Computed values

We ran DFT-r2SCAN on AlTi4ON2 (space group P63/mmc, No. 194) and found that its ΔE_f is -1.81 eV atom⁻¹.
We ran DFT-r2SCAN on a Fe5Ge(10-12) slab (space group P-3m1, No. 164) and found that its surface energy per unit area is 2.16 J/m2.